Calculated properties

Q: What does G0W0@ωB97X-D3(BJ)//ωB97X-D3(BJ) give for gaseous Si(GeH3)(OMe)3 (name: (germyl)trimethoxysilane)?
A: The binding energy of occupied level 7 (counted from the highest, with levels of like energy grouped) is 12.7 eV, the binding energy of occupied level 8 (counted from the highest, with levels of like energy grouped) is 15.3 eV, the binding energy of occupied level 9 (counted from the highest, with levels of like energy grouped) is 15.7 eV, the binding energy of occupied level 10 (counted from the highest, with levels of like energy grouped) is 15.9 eV, the binding energy of occupied level 11 (counted from the highest, with levels of like energy grouped) is 16.6 eV and the binding energy of occupied level 12 (counted from the highest, with levels of like energy grouped) is 17.7 eV.

Q: What does PBEsol ΔSCF on r²SCAN+rVV10 geometries give for a surface Ir atom (bonded to 9 Ir, and to Cl of the adsorbate; 0.1 Å above the adsorbate-free surface's top heavy atom; one of 2 alike) beside intact adsorbed WOCl4 on bare Ir(111) (coverage 0.98 per nm²) (remark: its lab check passed, but had no case like this; partly dissociated, with a bond stretched by over 18%; at best metastable, as a reacted form is lower)?
A: The core-level Ir 4f7/2 binding energy (from the Fermi level, calibrated to one measured line) is 60.61 eV and the core-level Ir 4f7/2 binding-energy shift (relative to the substrate's own line) is -0.20 eV.

Task: estimate the HSE06 on r²SCAN geometries result for a Ga atom (bonded to 4 O at 1.80 to 1.89 Å) (the 2nd highest in coupling of 3 such) in amorphous InGaZnO_x (In/Ga/Zn molar ratio 1/1/2) (defect-free quenched configuration #8) (remark: such values missed their lab check; a learned potential made the glass).
Answer: quadrupole coupling C_Q of ⁷¹Ga -9.4 MHz

Q: What does DFT (r2SCAN) give for cleavage along a (10-10) plane decorated with H interstitials in Si3N4 (P63/m) (β-Si3N4 type, H coverage of the cleavage plane 9.06 atoms/nm² (2 per primitive 1×1 cell), neutral supercell, cleavage between atomic layers 1.24 Å apart, Si termination on both faces) (remark: the guest affects this cut only indirectly; on a k-mesh that may miss the band edges)?
A: The theoretical band gap (rigidly separated, far apart) is 0.00 eV.

Task: estimate the harmonic transition-state theory on r²SCAN+rVV10//rev-vdW-DF2 result for the dissociation of adsorbed Mo(C6H6)2 to adsorbed Mo(C6H6) and C6H6 on the Mo(110) surface with CO preadsorbed at a coverage of 9.1 nm⁻² (slab cell with a surface area of 1.75 nm²) (remark: the same calculation in rev-vdW-DF2 missed its lab check on clean surfaces' barriers; the program warned about an electronic state; the barrier may be too high, as the path starts above the reactants' lowest state; the path may rise further; only an estimate, as no saddle converged; may be too fast, as any rise to the separated fragments isn't counted).
Answer: log10 of the forward rate constant in s⁻¹ (200 °C) 2.9, log10 of the forward rate constant in s⁻¹ (300 °C) 4.6 and log10 of the forward rate constant in s⁻¹ (400 °C) 5.7

Q: What does BEEF-vdW on rescaled rev-vdW-DF2 geometries give for Rh(110) with one Rh atom 4.0 Å below the surface replaced by Nb (remark: the same calculation in rev-vdW-DF2 missed its lab check on pure metals)?
A: The substitution energy (Nb taken from solid Nb, Rh returned to solid Rh) is -2.00 eV and the segregation energy (from the like site 5.2 Å deep, negative if this site is favored) is -0.09 eV.

Task: estimate the HSE06 ΔSCF on r²SCAN+rVV10 geometries result for an N atom (in C12H29N3Ta; bonded to C and Ta, and to Zr of the surface) of reacted Ta(NtBu)(NEt2)3 (split into C12H29N3Ta (on O and Zr) and C4H10N (on Zr)) on pristine monoclinic ZrO2(-111) (surface coverage 0.56 nm⁻²) (remark: not checked against measurements; other products may be lower).
Answer: core-level N 1s binding-energy shift (relative to N bonded to C and Ta in gaseous Ta(NtBu)(NEt2)3) 0.65 eV

Q: What does r²SCAN ΔSCF give for an O atom (neighbours Zn at 1.84 Å (which has 3 O), Ga at 1.94 Å (5 O), In at 2.19 Å (6 O); 2.63 Å from the defect) at interstitial H (charge -1; as H on metal; nearest metals Zn at 1.8 Å, In at 2.0 Å, Zn at 2.0 Å, Ga at 3.1 Å and Zn at 3.6 Å) in amorphous InGaZnO_x (In/Ga/Zn molar ratio 1/3/2) (remark: not checked against measurements; a learned potential made the glass; usually not the lowest form at this charge; includes a lasting rearrangement of the glass; without the cell's charged background, about 0.2 eV higher per unit of positive charge)?
A: The core-level O 1s binding-energy shift (relative to its element's mean in the defect-free film) is -1.01 eV.

Task: estimate the RPBE result for one Al adatom on strained Cu(100) (ε_xx = ε_yy = +1.5%) (remark: the same calculation in r2SCAN+rVV10 missed its lab check on metal adatoms).
Answer: adsorption energy from the free atom (negative if bound) -3.057 eV

Task: estimate the DFT (r2SCAN) result for a P substitutional on Si complexed with an interstitial H atom in alpha-quartz SiO2 (P3221) (total magnetic moment 1 μB for q = +1 and 0 μB for q = 0, metastable configuration at q = 0) (remark: it has rearranged away from the named sites; one charge is never the lowest (negative U); one vibration describes it poorly; such barriers missed their lab check, and real ones can be far lower).
Answer: classical capture barrier from the configuration-coordinate curves (electron capture at charge +1) 2.46 eV, Marcus capture barrier (electron capture at charge +1) 1.09 eV, classical capture barrier from the configuration-coordinate curves (hole capture at charge 0) 0.05 eV and Marcus capture barrier (hole capture at charge 0) 0.00 eV

Q: What does HSE06 ΔSCF on r²SCAN+rVV10 geometries give for a C atom (bonded to H, 2 C and Mg; C-C 1.42 Å, C-Mg 2.33 Å; one of 5 alike) of intact adsorbed MgCp2 on bare Ge(100), with buckled dimers (p(2×2)) (coverage 0.78 per nm²) (remark: its lab check passed, but had no case like this; partly dissociated, with a bond stretched by over 18%)?
A: The core-level C 1s binding energy (from the vacuum level of the adsorbate-free surface, calibrated to one measured line) is 289.26 eV.

Q: What does hybrid DFT (HSE06) give for an Al substitutional on Si complexed with a La substitutional on Hf in HfSiO4 (I41/amd) (charge -1, spin 1/2, about C1 symmetry, nucleus: Si with 4 O at 1.62 to 1.64 Å, 2.95 Å from the atom with the most spin)?
A: The net spin on the atom (in its Voronoi cell) is -0.002 electrons, the net s spin on the atom (in its PAW sphere) is -0.001 electrons and the net p spin on the atom (in its PAW sphere) is -0.001 electrons.